Simulation summary

## NiCu7 (Fm-3m, No. 225)
r2SCAN, for the best-conducting or the mean polarisation results
remark: above a zero of ε1 at 4.66 eV that is too damped to count
energy ħω_pl of the lowest plasma resonance (highest-conductivity or mean polarisation): 10.49 eV

## InSbS (Pnma), (001) surface
r2SCAN+rVV10 results
surface energy per unit area: 0.2 J/m^2

## Ca2InTaO6 (P21/c)
HSE results
κph(300 K) along a from HSE06 Boltzmann transport calculations: 4.72 W/m-K
κL along b at 300 K (BTE, HSE06): 4.37 W/m-K
lattice part of the thermal conductivity parallel to c at 300 K (Boltzmann transport theory, HSE06 hybrid DFT): 4.98 W/m-K
thermal-conductivity-weighted median phonon mean free path at 300 K from HSE06 BTE calculations: 32.6 nm
orientation-averaged phonon thermal conductivity at 300 K excluding phonon-isotope scattering (BTE with the HSE06 hybrid functional): 4.71 W/m-K
proportion of heat-carrying phonon scattering due to 4-phonon interactions at 300 K (Peierls-Boltzmann equation, HSE06 hybrid functional): 10.6 %

## Mg6N3I2Br (P-3m1, No. 164)
a fit to the RPA's screening (on r2SCAN's bands) results
inverse screening length μ: 1.26 Å⁻¹

## SrYGa3O7(131) surface (Cmm2, No. 35), same orientation, cut at a different position
r2SCAN+rVV10 results
remark: may be polar
surface energy per unit area: 1.4 J/m^2

## CaMg2P2 (P-3m1, No. 164)
r²SCAN results
κ_lat along the a axis at 300 K from the phonon Boltzmann equation in r2SCAN: 8.64 W/m-K
component of the lattice thermal conductivity tensor along b at 300 K (DFT-r2SCAN, BTE): 8.64 W/m-K
κph ∥ c (300 K, BTE, r2SCAN): 7.63 W/m-K
MFP below which phonons contribute 50% of κ_lat at 300 K (r²SCAN, BTE): 29.4 nm
isotopically pure average lattice thermal conductivity at 300 K (r2SCAN, BTE): 8.53 W/m-K
four-phonon contribution to the total scattering rate of heat-carrying phonons at 300 K (BTE, r2SCAN): 5.6 %

## GdMnGe2O7 (Cmme, No. 67)
r2SCAN+U results
remark: the magnetic order is undecided
maximum local moment m_max: 6.89 μ_B
magnetic polarization J: 0.00 T
energy gain of the FM state over the most stable alternative spin configuration: -3 meV per magnetic atom

## RbCuHfTe3 (Cmcm)
HSE results
atomic volume: 31 Å^3/atom

## Y4SbSe3 (R-3m, No. 166)
r²SCAN results
elastic shear modulus: 39 GPa
Young's modulus E: 101 GPa

## Ta2Mo (I4/mmm, No. 139)
linear response in r2SCAN results
EPC constant λ: 0.71

## K2CuNbSe4 (Fddd, No. 70), gap: HSE06, wavelength: 589, thickness: 500
r2SCAN with independent particles and HSE06's gap, at 589 nm results
n at 589 nm (for ħω < direct Eg): 2.55
birefringence at 589 nm (if below the direct band gap): 0.299

## InAl2P3 (Cc, No. 9)
HSE results
computed direct band gap: 2.51 eV

## Fe5SiB2 (I4/mcm)
r²SCAN results
enthalpy of formation: -0.3 eV/atom

## Fe2GeO5 (Pnnm, No. 58)
r2SCAN+U results
atomic volume: 13 Å^3/atom

## ScMgNb (P4/nmm, No. 129)
r²SCAN results
mass per unit volume: 4.14 g cm⁻³
signed distance to the hull of all other phases (positive above): 26 meV/atom
cohesion energy: 4.06 eV/atom
N(EF): 0.70 per eV per atom

## NiGeO3 (R-3, No. 148)
r2SCAN with the gap of HSE06, with independent particles results
imaginary refractive index k of the film at 193 nm: 0.23
thin-film refractive index (n) at λ = 193 nm: 2.29

## Ni2V2O7 (P21/c)
derived from displacements and Berry phases for the dielectric response (r2SCAN+U) results
mean polar phonon frequency: 353 cm-1

## BaSrCeZrO6 (P21, No. 4)
HSE results
computed energy gap: 4.2 eV

## Nb3N2 (Immm, No. 71), temperature: 300
Boltzmann equation in the hybrid HSE06 results
remark: without scattering by electrons; metallic, and in good metals electrons carry most of the heat; the lattice part leaves out scattering by electrons, so may be too high
HSE06 lattice thermal conductivity κ_lat at 300 K, averaged over x, y and z: 26.0 W/m-K
HSE06 Boltzmann-transport lattice thermal conductivity κl along the poorest-conducting direction at 300 K: 18.34 W/m-K
lattice thermal conductivity anisotropy ratio κ_max/κ_min at 300 K (BTE, HSE06): 1.77

## NaMgVO4 (Pnma)
r2SCAN+U results
mass per unit volume: 3.27 g cm⁻³
signed distance to the hull of all other phases (positive above): 1 meV/atom

## spinel CdAl2S4(311) surface (Fd-3m, No. 227), same orientation, cut at a different position
r²SCAN results
remark: perhaps lowered by a distortion
surface energy per unit area: 0.6 J/m^2

## ordered CuGaTe0.5Se1.5 (C2, No. 5), temperature: 900, bands: hse06, carriers: holes, doping: 19
strained cells' stresses (r2SCAN) results
longitudinal modulus CL as entered in AMSET: 106 GPa

## CuGaSnS4 (I-4)
r2SCAN+rVV10 results
atomic volume: 22 Å^3/atom

## La4Ge2Bi(100) surface (I-42d, No. 122)
r²SCAN results
surface energy per unit area: 0.8 J/m^2

## Mg6SiO8 (Fm-3m, No. 225)
r2SCAN, of the electrons alone, at long wavelengths results
optical birefringence: 0.000
optical index n: 1.695

## KSrVO4 (Pnma, No. 62)
r2SCAN+rVV10 results
enthalpy of formation: -2.9 eV/atom

## Pb2CoWO6 (C2/m, No. 12)
r2SCAN+U results
net magnetic moment μ: 0.0 μB per atom

## BeInAlTe4 (I-4, No. 82)
DD-r2SCANH with spin-orbit coupling results
DD-r2SCANH minimum direct gap minus fundamental gap: 0.14 eV

## Cu2ZnSiTe4 (I-4)
HSEsol results
computed direct band gap: 1.56 eV
mass per unit volume: 5.84 g cm⁻³
signed distance to the hull of all other phases (positive above): -11 meV/atom
measured: Cu2ZnSiTe4 (stannite, I-42m): band gap = 1.47 eV (300 K, direct), density = 5.77 g/cm³ (300 K, X-ray)

## Ca6SnO8 (Fm-3m, No. 225)
Boltzmann equation in r2SCAN results
fractional contribution of intermode tunnelling to κph at T = 300 K from the phonon Boltzmann equation in r2SCAN: 4.38 %
κL,max/κL,min at 300 K (r2SCAN, BTE): 1.00
300 K lattice thermal conductivity (LTC) in the lowest-κ direction from r2SCAN Boltzmann transport calculations: 8.66 W/m-K
mean relative phonon linewidth at 300 K (r2SCAN): 1.7 %
κl,avg at T = 300 K (r²SCAN): 8.66 W/m-K

## LaPtGe (I41md, No. 109)
r²SCAN results
enthalpy of formation: -1.2 eV/atom

## CaMg2Sb2 (P-3m1)
r²SCAN results
enthalpy of formation: -0.9 eV/atom